Simulation summary

TiTa<sub>7</sub>Al<sub>2</sub>C<sub>6</sub> (space group P3m1), -1% equibiaxial strain in (0001) by r²SCAN -> lattice parameter along the a axis 3.089 angstrom, c 24.31 angstrom, mass density 11.91 g cm⁻³, mean nearest-neighbor separation 2.259 angstrom, smallest first-neighbour distance of carbon 2.108 angstrom, maximum first-shell bond length around carbon 2.241 angstrom
Nb<sub>4</sub>CN<sub>3</sub> (space group R-3m) by GGA-PBEsol -> lattice parameter along the a axis 3.112 angstrom, c 30.48 angstrom, mass density 8.296 g cm⁻³, mean nearest-neighbor separation 2.180 angstrom, smallest first-neighbour distance of carbon 2.173 angstrom, maximum first-shell bond length around carbon 2.173 angstrom